Computed values

Task: estimate the HSE06 hybrid DFT result for monoclinic Ba₆SSe₂Te₃ (C2/m).
Answer: calculated band-gap energy 2.37 eV

Q: What does HSE06 hybrid DFT give for orthorhombic H₆Na₃Rh (Pnma)?
A: The calculated band-gap energy is 4.33 eV.